Simulation summary

tetragonal Ca3 O5 Si1 in P4/nmm; HSE06; calculated band gap 5.39 eV
monoclinic Nb2 O17 Zr6 in C2; HSE06; calculated band gap 4.46 eV
triclinic Al1 As1 O20 Si2 Y8 in P1; HSE06; calculated band gap 5.90 eV
tetragonal Nb3 O20 V5 in P4; r2SCAN+rVV10; calculated band gap 1.82 eV